Computed values

LDA+SOC run on Ba2AuCu3As4 (space group P-4m2), neutral Au-on-Cu antisite (4-fold site), 40-atom cell, from the pure elements (remark: doubtful: it includes the strain energy of another functional's geometry) finished: defect formation energy = -0.27 eV